gaseous TaCl3(OtBu) (name: (tert-butoxo)trichlorotantalum) was studied in binary-encounter-Bethe (BEB) theory on G0W0 levels//ωB97X-D3(BJ) (remark: not checked against measurements), where its Maxwellian EII rate coefficient at kT_e = 2 eV equals 7.6e-16 m³/s, its Maxwellian EII rate coefficient at kT_e = 3 eV equals 5.7e-15 m³/s, its Maxwellian EII rate coefficient at kT_e = 5 eV equals 3.7e-14 m³/s and its Maxwellian EII rate coefficient at kT_e = 10 eV equals 1.9e-13 m³/s.
CH3 adsorbed on Si-terminated IrSi(011) (axes b < a < c) precovered with 12.7 Si per nm² (1.57 nm² cell) was studied in optB88-vdW//rev-vdW-DF2 (remark: the same calculation in rev-vdW-DF2 missed its lab check on clean surfaces), where its adsorption energy ΔE_ads (exothermic negative) equals -2.79 eV and its change in adsorbate binding energy from the clean surface (positive = weakened, negative = strengthened) equals -0.14 eV.
C on O's site next to Ga on Al's site in α-Al2O3 (R-3c) (charge 0, spin 1, about C1 symmetry, nucleus: O with 4 Al at 1.85 to 2.05 Å, 2.59 Å from the atom with the most spin) was studied in hybrid DFT (HSE06), where its smallest-magnitude principal value of the ¹⁷O hyperfine tensor equals -8.20 MHz, its oxygen-17 hyperfine interaction tensor eigenvalue with the middle absolute value equals -8.58 MHz, its ¹⁷O A-tensor eigenvalue of largest magnitude equals -21.9 MHz and its core correction A_1c to the ¹⁷O Fermi-contact hyperfine coupling equals 3.37 MHz.
Within DFT (r2SCAN), nitrogen substituting for oxygen near the interface of amorphous Al2O3 on amorphous In3GaZn2O8 (within a-Al2O3, 0.2 Å beyond interface 1, first shell of 3 Al) (remark: one site in one model; not converged with the cell's size; the same calculation in HSE06 missed its lab check) is found to have an effective U for charge state +1 of 0.07 eV.
An O atom (bonded to 1 In and 2 Ga at 1.88 to 2.10 Å) in amorphous In-Ga-Zn oxide (In:Ga:Zn = 3:2:1) (defect-free, quenched sample 8) was studied in r²SCAN with semicore states (remark: such values missed their lab check; a learned potential made the glass), where its C_Q (e²qQ/h) of ¹⁷O equals 4.14 MHz.
thermal ALD of nickel on Ni(111) from (η5-cyclopentadienyl)nitrosylnickel, then HI, then H2 (doses: 10 Pa for 2 s then 100 Pa for 10 s then 100 Pa for 10 s, with 5 s purges) was studied in a mean-field microkinetic model on rev-vdW-DF2 (worse than guessing on published processes) (remark: this model missed its lab check; may miss an oxide, with no Hubbard U; the model has no sink for the precursor's carbon, so any that stays limits growth; no growth of Ni; that may be false, as this functional puts deposition too far uphill), where its net number of Ni atoms deposited per unit area per cycle at 200 °C equals 0.054 atoms/nm².
Within HSE06-D3(BJ)//r²SCAN+rVV10, the reaction In* + 3 F* + 2 N2H4(g) → In vacancy + InF3(N2H4)2(g) at a top In atom (originally bonded to 6 F) on InF3 (01-12) (surface unit cell of 1.17 nm²) (remark: not checked against measurements) is found to have a ΔE_rxn per atom removed (overall reaction) of 2.12 eV.
GaMe3 adsorbed on graphite(0001) (0.77 intact molecules per nm²) was studied in rev-vdW-DF2//r²SCAN+rVV10 (remark: not checked against measurements), where its adsorbate binding energy E_b (more negative = stronger binding) equals -0.51 eV.
A self-supporting film (orientation (010), thickness 1.38 nm) of PdSi (palladium monosilicide) (Pnma, orthorhombic) (8-atomic-layer-thick film) was studied in RPBE on rescaled r²SCAN geometries, where its DOS at E_F equals 0.351 states/(eV atom).
Within transition-state theory on HSE06-D3(BJ)//r²SCAN+rVV10 with a ωB97M-V cluster correction, the etch step (*Ge)GeH2(OH) + H2O(g) → *GeH + GeH2(OH)2(g) (H2O breaking the last Ge-Ge back bond) on (111)-oriented germanium in which every top surface atom carries one H atom (1.25 nm² supercell) (remark: r2SCAN+rVV10 missed its lab check on barriers) is found to have a log10 of the forward rate per vacant site (s⁻¹) from the gas at a reactant partial pressure of 1 Torr and 25 °C of -21.7, a log10 of the forward rate per vacant site (s⁻¹) from the gas at a reactant partial pressure of 1 Torr and 250 °C of -11.4, a log10 of the forward rate per vacant site (s⁻¹) from the gas at a reactant partial pressure of 1 Torr and 600 °C of -5.9, a decadic logarithm of the barrier-crossing rate constant in s⁻¹ from the adsorbed state at 25 °C of -16.5, a decadic logarithm of the barrier-crossing rate constant in s⁻¹ from the adsorbed state at 250 °C of -4.6 and a decadic logarithm of the barrier-crossing rate constant in s⁻¹ from the adsorbed state at 600 °C of 1.7.
Within DFT (r2SCAN), W on Hf's site next to interstitial H in HfZrO4 (Pc) (net spin 0 μB at charge +3 and 1 μB at charge +2) (remark: the pair isn't bound at some charges; the host also self-traps holes; such energies were too low in their lab check) is found to have a vertical transition energy for radiative hole capture, initial charge state +2 of 1.41 eV and a vertical photoionisation energy for hole release from charge state +3 of 3.17 eV.
A Cu_{Zr} center in monoclinic zirconia (P21/c, monoclinic) (net magnetization 0 μB (q = -1), 1 μB (q = -2)) was studied in hybrid DFT (HSE06) (remark: the spin is unsure; such values missed their lab check), where its emission FWHM at 0 K for electron capture in charge state -1 equals 0.59 eV.
the cleavage of the Sn–O bond by HCl in water for the Sn(OH)2F-OSn(OH)3 cluster model of SnO2 (route starting with metal binding of the new group, in 1 M pre-associated etchant with 3 extra explicit solvent waters) was studied in ωB97M-V/SMD//B3LYP-D4 (remark: this method missed its lab check; the metal has fewer neighbors than in many solids, so may react far more easily than its film; the metal may hold too few waters; ωB97M-V's barriers on metals are below measured ones; forms with a further bridge, which can be much lower, were left out), where its ΔG‡ at 25 °C (maximum rise in G from the reactants or any prior minimum) equals 49.8 kJ/mol and its log10 of the pseudo-first-order Eyring rate constant per bond in s⁻¹ at 25 °C and 1 mol/L preassociated etchant equals 4.1.
TiO2 (titanium dioxide) (I41/amd, tetragonal) (anatase structure, shear on the (010) plane along [100], all other stress components relaxed) was studied in DFT (r2SCAN) (remark: past the first instability in r2SCAN), where its minimum eigenvalue of the acoustic tensor at 17.5% shear strain equals -75.9 GPa, its minimum eigenvalue of the acoustic tensor at 21% shear strain equals 25.8 GPa and its minimum eigenvalue of the acoustic tensor at 35% shear strain equals -18.2 GPa.
a 6-layer stack of BN in Ab Bc Ab Bc Ca Ab stacking (stacking order: bottom → top, anions: uppercase) was studied in rev-vdW-DF2 with spin-orbit coupling (remark: not checked against measurements), where its projected weight of the lowest-energy conduction band state on layer 5 from the bottom equals 40 % and its projected weight of the lowest-energy conduction band state on layer 6 from the bottom equals 34 %.
Within DFT (r2SCAN), an O atom (bonded to 1 In and 2 Zn; 3.64 Å from the defect) at interstitial H (charge -1; as a hydroxyl; nearest metals Zn at 2.4 Å, Zn at 2.5 Å, Zn at 2.7 Å, Zn at 2.8 Å and In at 2.8 Å) in a-InZnO (In:Zn = 1:5) (remark: such values missed their lab check; a learned potential made the glass; it may ionize in a larger cell; metals trap two of the electrons, and in HSE06 such forms are almost never as stable as charge +1; includes a lasting rearrangement of the glass; the sign means little, as η is near 1) is found to have a C_Q (e²qQ/h) of ¹⁷O of -3.21 MHz and an EFG tensor asymmetry of 0.97.